rutile SnO<sub>2</sub> [P4<sub>2</sub>/mnm, tetragonal], cobalt diffusing interstitially, path: the lowest for long-range travel along one line, charge +3; hybrid DFT (HSE06) (remark: a change of spin could lower the barrier; the supercell may bias an open shell's anisotropy; not checked against measurements); lowest principal value of the migration dipole tensor, P<sub>saddle</sub> − ⟨P<sub>ground</sub>⟩ with the ground state averaged over its orientations (positive when it dilates the lattice) 4.8 eV; intermediate principal component of the activation elastic dipole, saddle point minus orientation-averaged ground state (positive if it expands the crystal) 5.9 eV; ΔP<sub>max</sub>, largest principal elastic dipole of the transition state after subtracting the orientation-averaged ground-state dipole (positive for dilatation of the crystal) 5.9 eV
zinc blende BAs, tantalum diffusing interstitially, path: the lowest for long-range travel, charge +1; DFT (r2SCAN) (remark: not checked against measurements); lowest principal value of the migration dipole tensor, P<sub>saddle</sub> − ⟨P<sub>ground</sub>⟩ with the ground state averaged over its orientations (positive when it dilates the lattice) -9.5 eV; intermediate principal component of the activation elastic dipole, saddle point minus orientation-averaged ground state (positive if it expands the crystal) 1.2 eV; ΔP<sub>max</sub>, largest principal elastic dipole of the transition state after subtracting the orientation-averaged ground-state dipole (positive for dilatation of the crystal) 19.4 eV
A-type La<sub>2</sub>O<sub>3</sub>, diffusion of the Be<sub>La</sub>-Vac<sub>La</sub> complex, path: the lowest for long-range travel within one plane, charge -4; hybrid DFT (HSE06) (remark: the pair may not be bound; a rival form or path lies close; not checked against measurements); lowest principal value of the migration dipole tensor, P<sub>saddle</sub> − ⟨P<sub>ground</sub>⟩ with the ground state averaged over its orientations (positive when it dilates the lattice) 4.7 eV; intermediate principal component of the activation elastic dipole, saddle point minus orientation-averaged ground state (positive if it expands the crystal) 5.6 eV; ΔP<sub>max</sub>, largest principal elastic dipole of the transition state after subtracting the orientation-averaged ground-state dipole (positive for dilatation of the crystal) 22.8 eV
GaAs, nitrogen diffusing interstitially, path: the lowest for long-range travel, charge -1; DFT (PBEsol) (remark: the same calculation in r2SCAN missed its lab check); lowest principal value of the migration dipole tensor, P<sub>saddle</sub> − ⟨P<sub>ground</sub>⟩ with the ground state averaged over its orientations (positive when it dilates the lattice) -2.8 eV; intermediate principal component of the activation elastic dipole, saddle point minus orientation-averaged ground state (positive if it expands the crystal) 4.4 eV; ΔP<sub>max</sub>, largest principal elastic dipole of the transition state after subtracting the orientation-averaged ground-state dipole (positive for dilatation of the crystal) 5.2 eV
zircon (ZrSiO<sub>4</sub>), iron diffusing interstitially, path: the lowest for long-range travel along one line, charge +3; DFT (r2SCAN) (remark: the supercell may bias an open shell's anisotropy; not checked against measurements); lowest principal value of the migration dipole tensor, P<sub>saddle</sub> − ⟨P<sub>ground</sub>⟩ with the ground state averaged over its orientations (positive when it dilates the lattice) -1.7 eV; intermediate principal component of the activation elastic dipole, saddle point minus orientation-averaged ground state (positive if it expands the crystal) 1.2 eV; ΔP<sub>max</sub>, largest principal elastic dipole of the transition state after subtracting the orientation-averaged ground-state dipole (positive for dilatation of the crystal) 3.5 eV
3C-SiC, diffusion of the Ge<sub>Si</sub>-Vac<sub>Si</sub> complex, path: the lowest for long-range travel, charge -1; DFT (PBEsol) (remark: a change of spin could lower the barrier; a rival form or path lies close; not checked against measurements); lowest principal value of the migration dipole tensor, P<sub>saddle</sub> − ⟨P<sub>ground</sub>⟩ with the ground state averaged over its orientations (positive when it dilates the lattice) -10.3 eV; intermediate principal component of the activation elastic dipole, saddle point minus orientation-averaged ground state (positive if it expands the crystal) 0.9 eV; ΔP<sub>max</sub>, largest principal elastic dipole of the transition state after subtracting the orientation-averaged ground-state dipole (positive for dilatation of the crystal) 7.6 eV
HfSiO<sub>4</sub> [I4<sub>1</sub>/amd, tetragonal], ruthenium diffusing interstitially, path: the lowest for long-range travel along one line, charge +2; DFT (PBEsol) (remark: a change of spin could lower the barrier; the supercell may bias an open shell's anisotropy; not checked against measurements); lowest principal value of the migration dipole tensor, P<sub>saddle</sub> − ⟨P<sub>ground</sub>⟩ with the ground state averaged over its orientations (positive when it dilates the lattice) -2.3 eV; intermediate principal component of the activation elastic dipole, saddle point minus orientation-averaged ground state (positive if it expands the crystal) 9.9 eV; ΔP<sub>max</sub>, largest principal elastic dipole of the transition state after subtracting the orientation-averaged ground-state dipole (positive for dilatation of the crystal) 14.0 eV
cubic Y<sub>2</sub>O<sub>3</sub> [Ia-3, cubic], diffusion of the Ga<sub>Y</sub>-Vac<sub>Y</sub> complex, path: the lowest for long-range travel, charge -3; hybrid DFT (HSE06) (remark: a rival form or path lies close; not checked against measurements); lowest principal value of the migration dipole tensor, P<sub>saddle</sub> − ⟨P<sub>ground</sub>⟩ with the ground state averaged over its orientations (positive when it dilates the lattice) -3.5 eV; intermediate principal component of the activation elastic dipole, saddle point minus orientation-averaged ground state (positive if it expands the crystal) 13.5 eV; ΔP<sub>max</sub>, largest principal elastic dipole of the transition state after subtracting the orientation-averaged ground-state dipole (positive for dilatation of the crystal) 16.4 eV
α-CaF<sub>2</sub>, magnesium diffusing interstitially, path: the lowest for long-range travel, charge +2; hybrid DFT (HSE06) (remark: a rival form or path lies close; not checked against measurements); lowest principal value of the migration dipole tensor, P<sub>saddle</sub> − ⟨P<sub>ground</sub>⟩ with the ground state averaged over its orientations (positive when it dilates the lattice) 1.1 eV; intermediate principal component of the activation elastic dipole, saddle point minus orientation-averaged ground state (positive if it expands the crystal) 8.7 eV; ΔP<sub>max</sub>, largest principal elastic dipole of the transition state after subtracting the orientation-averaged ground-state dipole (positive for dilatation of the crystal) 9.5 eV
α-quartz GeO<sub>2</sub>, fluorine diffusing interstitially, path: the lowest for long-range travel along one line, charge +1; DFT (r2SCAN) (remark: a rival form or path lies close; not checked against measurements); lowest principal value of the migration dipole tensor, P<sub>saddle</sub> − ⟨P<sub>ground</sub>⟩ with the ground state averaged over its orientations (positive when it dilates the lattice) -1.6 eV; intermediate principal component of the activation elastic dipole, saddle point minus orientation-averaged ground state (positive if it expands the crystal) -0.5 eV; ΔP<sub>max</sub>, largest principal elastic dipole of the transition state after subtracting the orientation-averaged ground-state dipole (positive for dilatation of the crystal) 5.8 eV
zinc blende ZnS, diffusion of the Sn<sub>Zn</sub>-Vac<sub>Zn</sub> complex, path: the lowest for long-range travel, charge 0; DFT (PBEsol) (remark: a rival form or path lies close; not checked against measurements); lowest principal value of the migration dipole tensor, P<sub>saddle</sub> − ⟨P<sub>ground</sub>⟩ with the ground state averaged over its orientations (positive when it dilates the lattice) -1.5 eV; intermediate principal component of the activation elastic dipole, saddle point minus orientation-averaged ground state (positive if it expands the crystal) 2.7 eV; ΔP<sub>max</sub>, largest principal elastic dipole of the transition state after subtracting the orientation-averaged ground-state dipole (positive for dilatation of the crystal) 4.3 eV
bixbyite Sc<sub>2</sub>O<sub>3</sub>, tungsten diffusing interstitially, path: the lowest for long-range travel, charge +2; DFT (r2SCAN) (remark: the supercell may bias an open shell's anisotropy; not checked against measurements); lowest principal value of the migration dipole tensor, P<sub>saddle</sub> − ⟨P<sub>ground</sub>⟩ with the ground state averaged over its orientations (positive when it dilates the lattice) -13.4 eV; intermediate principal component of the activation elastic dipole, saddle point minus orientation-averaged ground state (positive if it expands the crystal) -1.1 eV; ΔP<sub>max</sub>, largest principal elastic dipole of the transition state after subtracting the orientation-averaged ground-state dipole (positive for dilatation of the crystal) 8.5 eV